First-principles data

We ran r²SCAN on Ba3Sc2V2As2O5 (space group I4/mmm) and found that its volume is 18.0 Å³/atom.
When monoclinic Cu3VO6 (space group #12) is calculated with r²SCAN, the volume is 10.6 Å³/atom.
When orthorhombic HoTi3Sn (space group #51) is calculated with r²SCAN, the volume is 21.2 Å³/atom.
When cubic Sn16Ge (space group #227) (treated as non-magnetic) is calculated with r²SCAN, the volume is 39.4 Å³/atom.
We ran r2SCAN+rVV10 on Zn4SnO5 (space group Pca21) and found that its volume is 13.3 Å³/atom.
When monoclinic WSbO5 (space group #9) is calculated with r2SCAN+rVV10, the volume is 12.5 Å³/atom.
When cubic Ru2HfGe (space group #225) is calculated with r²SCAN, the volume is 15.0 Å³/atom.
We ran HSEsol on orthorhombic HgCd2Te3 (space group #44) and found that its volume is 33.9 Å³/atom.
We ran r2SCAN+rVV10 on orthorhombic LaYHfSe5 (space group #19) and found that its volume is 23.9 Å³/atom.
When monoclinic Cu2RuO5 (space group #10) is calculated with r²SCAN, the volume is 10.2 Å³/atom.
We ran r2SCAN+rVV10 on triclinic AlMoO3(PO4) (space group #2) and found that its volume is 10.9 Å³/atom.
When Sc3Ge (space group Cmcm) is calculated with r²SCAN, the volume is 22.2 Å³/atom.
We ran r²SCAN on rhombohedral LiPtSn2 (space group #166) (treated as non-magnetic) and found that its volume is 21.9 Å³/atom.
We ran r²SCAN on orthorhombic Ti3B2 (space group #65) and found that its volume is 12.6 Å³/atom.
When monoclinic Ti5Te6 (space group #12) is calculated with r2SCAN+rVV10, the volume is 23.8 Å³/atom.
We ran r2SCAN+U on orthorhombic NiPd2O3 (space group #66) and found that its volume is 12.0 Å³/atom.
When InGaGe2Te (space group R3m) is calculated with r2SCAN+rVV10, the volume is 25.9 Å³/atom.
We ran r²SCAN on monoclinic MnAlO3(OH) (space group #6) and found that its volume is 8.0 Å³/atom.
When triclinic TiNb2O4 (space group #2) is calculated with r2SCAN+U, the volume is 12.2 Å³/atom.
We ran r2SCAN+rVV10 on trigonal Cu4Ge2Sb5 (space group #143) (treated as non-magnetic) and found that its volume is 22.9 Å³/atom.
When monoclinic CuZrSbO5 (space group #14) is calculated with r2SCAN+rVV10, the volume is 11.9 Å³/atom.
We ran r²SCAN on Mg2Al2O5 (space group R-3m) and found that its volume is 10.6 Å³/atom.
We ran r²SCAN on Mn3Sc2In6Al13O36 (space group Cm) and found that its volume is 10.3 Å³/atom.
When orthorhombic ZnBe2Se3 (space group #36) is calculated with r2SCAN+rVV10, the volume is 18.7 Å³/atom.
When Pb5Ti6SnO18 (space group P4mm) is calculated with r2SCAN+rVV10, the volume is 12.8 Å³/atom.
We ran r2SCAN+rVV10 on tetragonal NiPtS2 (space group #84) and found that its volume is 15.7 Å³/atom.
We ran r²SCAN on Nb2MoO6 (space group P42/n) and found that its volume is 11.7 Å³/atom.
We ran r²SCAN on NaBaAlWO6 (space group P63mc) and found that its volume is 12.7 Å³/atom.
When orthorhombic MnCoB3 (space group #63) is calculated with r²SCAN, the volume is 7.7 Å³/atom.
We ran r²SCAN on trigonal Fe2AlSn (space group #164) and found that its volume is 16.2 Å³/atom.
When orthorhombic Ba5Ti2Tc2O13 (space group #63) is calculated with r²SCAN, the volume is 13.8 Å³/atom.
When Cr3AlC2 (space group P63/mmc) is calculated with r²SCAN, the volume is 10.9 Å³/atom.